Computed values

GGA-PBEsol gives a 2D sheet of indium(II) telluride an E_vac − E_VBM of 5.48 eV.